[DFT-r2SCAN] tetragonal Mo3V5 (No. 123): imaginary part of the interband dielectric function at 0.5 eV = 96, imaginary part of the interband dielectric function at 0.75 eV = 47, imaginary part of the interband dielectric function at 1 eV = 34, imaginary part of the interband dielectric function at 1.25 eV = 29, imaginary part of the interband dielectric function at 1.5 eV = 30, imaginary part of the interband dielectric function at 2 eV = 28
[DFT-r2SCAN] tetragonal Ag4CaPd2 (No. 139): imaginary part of the interband dielectric function at 3 eV = 8.0, imaginary part of the interband dielectric function at 5 eV = 4.1
[DFT-r2SCAN] cubic N4TaTi3 (No. 221): imaginary part of the interband dielectric function at 0.5 eV = 35, imaginary part of the interband dielectric function at 0.75 eV = 11, imaginary part of the interband dielectric function at 1 eV = 6.0, imaginary part of the interband dielectric function at 1.25 eV = 4.6, imaginary part of the interband dielectric function at 1.5 eV = 3.8, imaginary part of the interband dielectric function at 2 eV = 1.6
[r²SCAN+rVV10] rhombohedral ScTe2Y (No. 166): imaginary part of the interband dielectric function at 0.5 eV = 16, imaginary part of the interband dielectric function at 0.75 eV = 5.9, imaginary part of the interband dielectric function at 1 eV = 4.8, imaginary part of the interband dielectric function at 1.25 eV = 4.2, imaginary part of the interband dielectric function at 1.5 eV = 3.9, imaginary part of the interband dielectric function at 2 eV = 2.5
[DFT-r2SCAN] tetragonal Ge2NiYZn (No. 119): imaginary part of the interband dielectric function at 3 eV = 14, imaginary part of the interband dielectric function at 5 eV = 12
[DFT-r2SCAN] ScTi3Sb2 (I4mm): imaginary part of the interband dielectric function at 0.5 eV = 57, imaginary part of the interband dielectric function at 0.75 eV = 45, imaginary part of the interband dielectric function at 1 eV = 34, imaginary part of the interband dielectric function at 1.25 eV = 26, imaginary part of the interband dielectric function at 1.5 eV = 21, imaginary part of the interband dielectric function at 2 eV = 14
[DFT-r2SCAN] orthorhombic AlGaScZn (No. 47): imaginary part of the interband dielectric function at 3 eV = 15, imaginary part of the interband dielectric function at 5 eV = 12
[r²SCAN+rVV10] rhombohedral RhTeY2 (No. 160): imaginary part of the interband dielectric function at 0.5 eV = 0.05, imaginary part of the interband dielectric function at 0.75 eV = 3.7, imaginary part of the interband dielectric function at 1 eV = 7.6, imaginary part of the interband dielectric function at 1.25 eV = 13, imaginary part of the interband dielectric function at 1.5 eV = 16, imaginary part of the interband dielectric function at 2 eV = 9.6
[DFT-r2SCAN] La3Mg3Ir2Au (P-62m): imaginary part of the interband dielectric function at 0.5 eV = 87, imaginary part of the interband dielectric function at 0.75 eV = 50, imaginary part of the interband dielectric function at 1 eV = 37, imaginary part of the interband dielectric function at 1.25 eV = 30, imaginary part of the interband dielectric function at 1.5 eV = 24, imaginary part of the interband dielectric function at 2 eV = 20
[DFT-r2SCAN] orthorhombic B2HfTa (No. 38): imaginary part of the interband dielectric function at 0.5 eV = 11, imaginary part of the interband dielectric function at 0.75 eV = 12, imaginary part of the interband dielectric function at 1 eV = 12, imaginary part of the interband dielectric function at 1.25 eV = 13, imaginary part of the interband dielectric function at 1.5 eV = 15, imaginary part of the interband dielectric function at 2 eV = 17
[r²SCAN+rVV10] tetragonal FLa5P4 (No. 79): imaginary part of the interband dielectric function at 0.5 eV = 25, imaginary part of the interband dielectric function at 0.75 eV = 7.4, imaginary part of the interband dielectric function at 1 eV = 3.6, imaginary part of the interband dielectric function at 1.25 eV = 1.7, imaginary part of the interband dielectric function at 1.5 eV = 1.2, imaginary part of the interband dielectric function at 2 eV = 3.5
[DFT-r2SCAN] monoclinic Ag2Pd3Pt3 (No. 12): imaginary part of the interband dielectric function at 0.5 eV = 140, imaginary part of the interband dielectric function at 0.75 eV = 76, imaginary part of the interband dielectric function at 1 eV = 53, imaginary part of the interband dielectric function at 1.25 eV = 39, imaginary part of the interband dielectric function at 1.5 eV = 30, imaginary part of the interband dielectric function at 2 eV = 18